First-principles data

The 121Sb Mössbauer parameters of Bi₃SbTe₆ (P2₁/m) was studied in r²SCAN+rVV10, where its Sb isomer shift δ (vs. InSb) equals -5.09 mm/s, its antimony nuclear quadrupole coupling e²Qq equals 5.22 mm/s, its electric field gradient V_zz at Sb equals -11.9 ×10²¹ V/m² and its quadrupole asymmetry parameter for antimony equals 0.15.